Calculated properties

At the r2SCAN+rVV10+SOC level, Pb on the Si site (Pb_{Si}) (9-fold site) in alpha-Ta₅Si₃ (16.7% Pb substitution) shows a density of states within about 0.4 eV of the Fermi level of 0.359 states/eV per atom.
At the r²SCAN level, ordered PtTe₀.₇₅Se₁.₂₅ in Pm shows a density of states within about 0.4 eV of the Fermi level of 0.346 states/eV per atom.
According to LDA (VWN), WTiSiGe₃ in C2 has a density of states within about 0.4 eV of the Fermi level of 0.406 states/eV per atom.
At the r2SCAN+D3(BJ) level, Cl on the Te site (Cl_{Te}) (site 4 of 4) in HfSnS₂Te₂ in P3m1 (1 out of 12) shows a density of states within about 0.4 eV of the Fermi level of 0.289 states/eV per atom.
According to SCAN+rVV10, a neutral missing Pt atom (V_{Pt}) (4-fold site) in Ca₂RhPt₃Si₄ in P-4m2 (periodic cell with 40 atoms) has a density of states within about 0.4 eV of the Fermi level of 0.386 states/eV per atom.
At the HSE level, Te on the B site (Te_{B}) in V₃B₂ in P4/mbm (1 out of 12) shows a density of states within about 0.4 eV of the Fermi level of 0.262 states/eV per atom.
According to r²SCAN, Sn on the Ge site (Sn_{Ge}) in A15 Nb₃Ge (1 out of 8) has a density of states within about 0.4 eV of the Fermi level of 1.041 states/eV per atom.
According to r²SCAN, Y₃PtAu₂In₃ in P31m has a density of states within about 0.4 eV of the Fermi level of 0.479 states/eV per atom.